- BaMg2LaFe [P4/mmm]: r²SCAN D(E) averaged from about 0.2 eV below to about 0.2 eV above EF 0.853 states/eV per atom
- K2CdCl2Br2 [I4/mmm]: vdW-DF-cx mean atomic volume 31.6 Å³ per atom